DFT results

| Compound | Symmetry | Theory | Density of states at the Fermi energy [per eV per atom] |
|---|---|---|---|
| Pd9Ge2Bi | P4/mmm | r²SCAN | 0.25 |
| Ni3Cu3Zn2B | P-62m, no. 189 | r²SCAN | 0.39 |
| NbCrGe | P-62m, no. 189 | r²SCAN | 0.76 |
| YMgZr | Pmmn, no. 59 | r²SCAN | 0.77 |
| Fe2Co5Ge | Pbam, no. 55 | r²SCAN | 0.57 |
| Sr3Ag2In | P4/mmm | r²SCAN | 0.63 |
| Hf2Zr2Co2In5 | P2/m, no. 10 | r²SCAN | 0.31 |
| Ac4NiRhBr2 | P2/m, no. 10 | r2SCAN+rVV10 | 0.49 |
| Nb3CoC | Cmcm, no. 63 | r²SCAN | 0.65 |
| In3Bi | I4/mmm, no. 139 | r2SCAN+rVV10 | 0.43 |
| MnFeAs | P-62m, no. 189 | r²SCAN | 0.40 |
| Na3NpTi2S6 | C2/m, no. 12 | r²SCAN | 0.45 |
| Mn5Co | P4/mmm | r²SCAN | 0.53 |
| Y5Al4 | P21/c, no. 14 | r²SCAN | 0.76 |
| Sc2SnC | R-3m | r²SCAN | 0.37 |
| MnNi9Sn2 | P4/mmm, no. 123 | r²SCAN | 0.64 |